DFT results

Calculations on an O-site vacancy complexed with a Ga dopant on an Al site in sapphire (Al2O3) (charge -1, spin 1/2, about C1 symmetry, nucleus: O with 4 Al at 1.85 to 2.02 Å, 2.96 Å from the atom with the most spin) with HSE06 yield a ¹⁷O Fermi contact term of -43.1 MHz, an anisotropic ¹⁷O hyperfine coupling constant b (A∥ = a + 2b) of -5.78 MHz, an e²qQ/h for ¹⁷O of 2.75 MHz, a η of 0.41, an atomic spin population (Voronoi partitioning) of 0.045 electrons and a s-orbital spin population in the atom's PAW sphere of 0.005 electrons.
With PBEsol on HSE06 geometries, we obtain for a Li dopant on a Mg site in B1 MgO (charge +1, spin 1, about Cs symmetry, nucleus: O with 5 Mg at 2.07 to 2.15 Å and 1 Li at 2.15 Å, 2.94 Å from the atom with the most spin) (remark: HSE06, which gave the structure, may spread the hole too far) a ¹⁷O Fermi contact term of -3.02 MHz, an anisotropic ¹⁷O hyperfine coupling constant b (A∥ = a + 2b) of -7.65 MHz, an e²qQ/h for ¹⁷O of -1.61 MHz and an atomic spin population (Voronoi partitioning) of 0.151 electrons.
Calculations on Mg on Ga's site next to Mg on Ga's site in β-Ga2O3 in C2/m (charge +1, spin 3/2, on the Ga site with 6 O at a mean 2.00 Å and the Ga site with 6 O at a mean 2.00 Å, about C1 symmetry, nucleus: O with 2 Ga at 1.91 to 2.12 Å and 1 Mg at 2.15 Å, with the most spin) with PBEsol on HSE06 geometries yield a ¹⁷O Fermi contact term of -7.58 MHz, an anisotropic ¹⁷O hyperfine coupling constant b (A∥ = a + 2b) of -27.8 MHz, an e²qQ/h for ¹⁷O of -7.37 MHz and an atomic spin population (Voronoi partitioning) of 0.574 electrons.
Calculations on Sr on Hf's site next to interstitial Cu in monoclinic HfO2 in P21/c (charge +2, spin 1/2, about C1 symmetry, nucleus: O with 2 Hf at 2.04 to 2.08 Å, 1 O at 2.09 Å and 1 Sr at 2.37 Å, with the most spin) with r²SCAN on HSE06 geometries (remark: in a test radical the isotropic part was over 25% off the all-electron value) yield a ¹⁷O Fermi contact term of -80.4 MHz and an anisotropic ¹⁷O hyperfine coupling constant b (A∥ = a + 2b) of -89.0 MHz.
With HSE06, we obtain for an Y dopant on a Ge site in tetragonal GeO2 (charge 0, spin 1/2, about Cs symmetry, nucleus: O with 3 Ge at 1.87 to 1.92 Å, 2.52 Å from the atom with the most spin, mean of 2 alike) a ¹⁷O Fermi contact term of -3.90 MHz, an anisotropic ¹⁷O hyperfine coupling constant b (A∥ = a + 2b) of -6.95 MHz, an e²qQ/h for ¹⁷O of 7.43 MHz, a η of 0.03, an atomic spin population (Voronoi partitioning) of 0.035 electrons and a s-orbital spin population in the atom's PAW sphere of 0.001 electrons.
With r²SCAN on HSE06 geometries, we obtain for a Re dopant on a Ti site in tetragonal TiSrO3 in I4/mcm, no. 140 (charge 0, spin 3/2, about C4h symmetry, nucleus: O with 1 Ti at 1.93 Å, 1 Re at 1.99 Å and 4 Sr at 2.78 to 2.80 Å, 1.99 Å from the atom with the most spin, mean of 6 alike) (remark: some of the distortion may be the host's own; in a test radical the isotropic part was over 25% off the all-electron value) a ¹⁷O Fermi contact term of -2.55 MHz and an anisotropic ¹⁷O hyperfine coupling constant b (A∥ = a + 2b) of 1.73 MHz.
With PBEsol on HSE06 geometries, we obtain for Ta on Zr's site in monoclinic ZrO2 in P21/c (charge 0, spin 1/2, about C1 symmetry, nucleus: O with 3 Zr at 2.17 to 2.25 Å and 1 Ta at 2.23 Å, 2.23 Å from the atom with the most spin) a ¹⁷O Fermi contact term of 2.33 MHz, an anisotropic ¹⁷O hyperfine coupling constant b (A∥ = a + 2b) of -1.49 MHz, an e²qQ/h for ¹⁷O of -1.45 MHz and an atomic spin population (Voronoi partitioning) of 0.025 electrons.
With DD-PBE0 on HSE06 geometries, we obtain for a Co dopant on a Hf site in ZrHfO4 in Pc, no. 7 (polar orthorhombic phase, Hf and Zr in alternate (001) planes, charge -2, spin 3/2, about C1 symmetry, nucleus: O with 2 Zr at 2.08 to 2.20 Å, 1 Hf at 2.16 Å and 1 Co at 2.28 Å, 2.28 Å from the atom with the most spin) a ¹⁷O Fermi contact term of -8.16 MHz, an anisotropic ¹⁷O hyperfine coupling constant b (A∥ = a + 2b) of -2.24 MHz, an e²qQ/h for ¹⁷O of -1.57 MHz and an atomic spin population (Voronoi partitioning) of 0.029 electrons.